DFT results

ZnInGaO4 (R3m), B on Ga's site, ordered model, charge +2, B relaxed off the site; HSE06; closest B···O contact distance among O atoms adjacent to B or to its site before relaxation: 1.46 angstrom; k_stretch(B–O) for the O closest to B among those adjacent to it or to its initial site: 11.7 eV/Å²; interatomic distance from B to its 2nd nearest O among the neighbours of B and of its original site: 1.50 angstrom; k_stretch(B–O) for the 2nd nearest O neighbouring B or its starting site: 10.7 eV/Å²; d(B–O) for the 3rd–4th closest O atoms among the neighbours of B and of its original site: 1.52 angstrom; B–O bond-stretching force constant (3rd to 4th closest O atoms among the neighbours of B and of its original site): 5.4 eV/Å²
amorphous In-Zn oxide (In:Zn = 1:1), metal atom (of those within 4 Å) whose 1s level changes most at an O vacancy (charge +2); r2SCAN ΔSCF (remark: not checked against measurements; a learned potential made the glass; without the cell's charged background, about 0.2 eV higher per unit of positive charge; some sites include a lasting rearrangement of the glass); average Zn 2p chemical shift at 9 zinc sites from the mean zinc binding energy in the defect-free film: 0.47 eV; minimum Zn 2p core-level shift (CLS) across 9 Zn sites, referenced to the mean Zn binding energy in the defect-free film: -0.04 eV; Zn 2p core-level binding energy shift relative to the Zn average in the defect-free film (maximum over 9 sites where the atom is Zn): 0.91 eV; mean Zn 2p core-level binding-energy shift over the 3 sites bonded to 3 O (relative to the Zn mean in the defect-free film): 0.74 eV; mean Zn 2p core-level binding-energy shift over the 6 sites bonded to 4 O (relative to the Zn mean in the defect-free film): 0.34 eV
α-cristobalite SiO2(101) surface with 4.9 single silanol groups per nm², surface O atom (bonded to H and Si, and to Hf of the adsorbate; 0.1 Å above the adsorbate-free surface's top heavy atom; one of 2 alike) beside intact adsorbed HfF4, adsorption density 0.61 nm⁻²; r2SCAN ΔSCF on r2SCAN+rVV10 geometries (remark: its lab check passed, but had no case like this); O 1s XPS peak position on a binding-energy scale zeroed at the adsorbate-free surface's vacuum level and calibrated with one measured line: 539.70 eV; ΔBE(O 1s) vs. the substrate peak: 1.73 eV; O 1s core-level shift excluding final-state screening, relative to the same line of the substrate: 1.22 eV; screening component of the substrate-referenced oxygen 1s binding-energy shift: 0.51 eV
the reaction Mo(PhEt)2* → Mo(cyclo[C(CHCH3)CHCHCHCHCH])(PhEt)* + H* on Mo(110) precovered with 4.6 O per nm², 1.75 nm² cell, PhEt: ethylbenzene; rev-vdW-DF2 (remark: this method missed its lab check on clean surfaces' barriers; any barrier to entering the layer is left out); apparent activation barrier, referenced to the gas-phase reactant: -1.61 eV
V_Se in free-standing monolayer SnSe (puckered); rev-vdW-DF2 (remark: its spin or shape changed in this method; such values missed their lab check); (1+/0) defect level above the top of the valence band: 0.21 eV; (1+/0) defect level below the bottom of the conduction band: 0.80 eV; CTL (+1/0) w.r.t. vacuum: -4.32 eV
C in place of one Al atom 1.1 Å below the Al-terminated Al3Ta(110) surface, C relaxes off the site; rev-vdW-DF2; height of C relative to the top atomic plane of the clean surface: -2.50 angstrom; off-center displacement of C: 1.98 angstrom; r(C–nearest Al): 2.05 angstrom; r(C–nearest Ta): 2.06 angstrom; Bader effective charge of C: -2.36 e; maximum host-atom displacement: 0.41 angstrom
uncovered (0001) face of ruthenium, band of the antisymmetric deformation of CH3 bonded to N (mixed with the umbrella of CH3 bonded to N; the higher in wavenumber of 2 such; 2 modes per cell) at the reacting site before the step NMe2* + H* → HNMe2 (earlier: HNMe2 dissociates at a bond to H), cell area 1.0 nm²; rev-vdW-DF2 (remark: not checked against measurements); integrated IR absorption intensity per cell, polarised along the surface normal: 4.0 km/mol
silylation channel of the gas-phase AlH(CH3)2 + SiH4 reaction leading to Al(SiH3)(CH3)2 + H2; transition-state theory with Eckart tunneling on ωB97M-V//ωB97X-D3(BJ) (remark: not checked against measurements); log10 P_rxn (per collision, T = 100 °C, high-pressure limit): -19.1; log10 P_rxn (per collision, T = 200 °C, high-pressure limit): -15.9; log10 P_rxn (per collision, T = 300 °C, high-pressure limit): -13.8; log10 P_rxn (per collision, T = 400 °C, high-pressure limit): -12.3
hydroxylated m-ZrO2(-111), bridging OH coverage 4.5 nm⁻², reaction [C4H9O]* + Ru(tmm)(CO)3 → [C4H9O]Ru(tmm)(CO)2* + CO (Ru(tmm)(CO)3 = tricarbonyl(trimethylenemethane)ruthenium) at a full inhibitor layer of butanal (bound by butanal + H* → C4H9O*; 3.0 per nm²), 1.33 nm² supercell; ωB97M-V//r2SCAN+rVV10 (remark: not checked against measurements; the separated products may be too high); ΔE_r for non-interacting reactants going to non-interacting products: 1.04 eV
rutile cell of 8 TiO2 formula units in which zirconium replaces 1 of the titanium atoms, pseudomorphic (101) film on MoO2, P1 symmetry; r2SCAN+rVV10 (remark: not checked against measurements; for one orientation of the dopants); strain energy relative to the unstrained cell: 61.9 meV per formula unit; avg. in-plane stress (tensile +, compressive −): 8.4 GPa; in-plane misfit strain from the basal lattice constant (tensile positive): 4.81 %; film in-plane strain set through cell parameter c (positive in tension): -7.07 %
near-interface Si dangling bond backed by three Si, HfO2 on Si(001), 0.7 Å into the Si from interface 2, the lower (001) face of Si against HfO2, total charge 0, reaction: Si• + H2 → Si-H + H; HISS + transition-state theory with a kT/h prefactor (remark: one path at one site in one model; the bonds that change differ from those named; the released atom ends up bonded, not free; the same calculation in HSE06 missed its lab check); log10 of the ZPE-corrected forward rate constant in s⁻¹ at 125 °C: 3.2; log10 of the ZPE-corrected forward rate constant in s⁻¹ at 400 °C: 7.4; log10(k_reverse [s⁻¹]) at 125 °C, incl. ZPE: 3.2; log10(k_reverse [s⁻¹]) at 400 °C, incl. ZPE: 7.4
4H-carborundum, Cl-for-C substitution complexed with a C monovacancy (ClC–VC), hh configuration (hexagonal C site + hexagonal C site), total magnetic moment 1 μB for q = +2 and 0 μB for q = +1, metastable configuration for q = +2; HSE06; (2+/1+) defect level above the top of the valence band: 1.31 eV; (2+/1+) defect level below the bottom of the conduction band: 1.83 eV
hafnium orthosilicate (HfSiO4) (I4_1/amd, No. 141), Mg in an interstitial position (Mg_i), most stable configuration on the diffusion path; HSE06 (remark: not checked against measurements); relaxation volume (charge state +2, electron reservoir at the VBM): 8.6 Å^3; relaxation volume in charge state +2 with the Fermi level at the conduction band minimum: 16.5 Å^3
the reaction HCl* + O* → OH* + Cl* on Si-terminated PtSi(011) (axes b < a < c); harmonic transition-state theory on RPBE//rev-vdW-DF2 (remark: no saddle, as the path falls straight to the products); log10 of the backward rate constant in site⁻¹ s⁻¹ at 300 °C and unit coverages: -6.7
diamond-cubic Ge (Fd-3m), Cu on Ge's site, in its lowest form at each charge; HSE06 (remark: the spin is unsure; it may have changed its form); (-1/-2) charge transition level above the VBM at -1% strain under uniaxial stress along [110], most favorable defect orientation: 0.318 eV
ruthenium monoaluminide (RuAl) (Pm-3m, No. 221), isolated 1.04 nm thick (100) slab, 7 atomic planes, Al termination on each side, ordered F adsorption on the top surface at 5.6 atoms nm⁻²; RPBE on rescaled r2SCAN geometries; N(E_F) per atom of the conductor: 0.692 states/(eV atom)
gaseous CdF2⁻, doublet, anion of: cadmium difluoride; ωB97X-D3(BJ); Cd–F distance (center to ligand): 2.107 angstrom; angle subtended at Cd by two F atoms: 118 °
interstitial O in amorphous Ga2O3, at a site where it rests at charge 0 as a peroxide ion, with O bonded to Ga at 1.93 Å, Ga at 1.95 Å, and O bonded to Ga at 1.93 Å; HSE06 (relaxed in HSE06) (remark: a learned potential made the glass; not checked against measurements, and a related check on crystals missed; one site in one model); U_eff: -0.42 eV
interstitial nitrogen just below the Ni/Si-terminated (111) surface of NiSi, axes b < a < c, 1.3 N atoms/nm², most stable site 2.15 to 4.3 Å deep; rev-vdW-DF2; smallest of the three nitrogen vibration frequencies in the rigid-lattice approximation: 416 cm-1; frequency ν of the second stiffest of the three localized N modes with the host held fixed: 512 cm-1; wavenumber ν̃ of the highest of three localised nitrogen vibrations in a static lattice: 684 cm-1
rs-GaN with 4.17 cation% Ca and 2.08 cation% Nb, stress-free, Ga45Ca2NbN48 SQS supercell, one configuration; r2SCAN+rVV10; volume per cation: 19.16 Å^3
GaN(10-10), with one NH2 on each top Ga and one H on each top N, band of the rock of NH2 bonded to Ga (mixed with the wag of NH2 bonded to Ga; 6 modes per cell), 1.0 nm² cell; r2SCAN+rVV10; harmonic vibrational frequency of the band's lowest mode: 847 cm-1; ω_harm (highest mode of the band): 856 cm-1
OH/NH-covered β-Si3N4(0001), with 6.0 OH nm⁻² and 6.0 NH nm⁻², reaction Ru(tmm)(CO)3 → Ru(tmm)(CO)2* + CO (Ru(tmm)(CO)3 = tricarbonyl(trimethylenemethane)ruthenium) at a full inhibitor layer of bis(dimethylamino)dimethylsilane (bound by SiMe2(NMe2)2 + H* → SiC4H12N* + C2H7N; 2.0 per nm²), less one molecule per cell,, supercell area 1.50 nm², p_gas = 10 Pa; transition-state theory on ωB97M-V//r2SCAN+rVV10 (remark: not checked against measurements; the reference layer relaxed to a lower form; the slab has a lower form; with estimated vibrations); base-10 logarithm of the per-site net rate in s⁻¹ at 150 °C, assuming no competing reactions: -10.2; base-10 logarithm of the per-site net rate in s⁻¹ at 250 °C, assuming no competing reactions: -8.2; base-10 logarithm of the per-site net rate in s⁻¹ at 350 °C, assuming no competing reactions: -6.9
the gas-phase reaction SeCl(OiPr) → SeCl + OiPr; r2SCAN-D4//PBE0-D3(BJ) (remark: not checked against measurements); DH_298 (bond dissociation enthalpy): 224.0 kJ/mol
the reaction Ir(CH2CHCHCH2)Cp(g) + 25/2 H2(g) → Ir(s) + 9 CH4(g); r2SCAN+rVV10//rev-vdW-DF2 (remark: this method missed its lab check, putting depositions too far uphill); reaction energy from total electronic energies: -12.65 eV; reaction free energy at 200 °C with each gas at 1 bar: -8.65 eV; reaction free energy at 300 °C with each gas at 1 bar: -8.21 eV; reaction free energy at 400 °C with each gas at 1 bar: -7.73 eV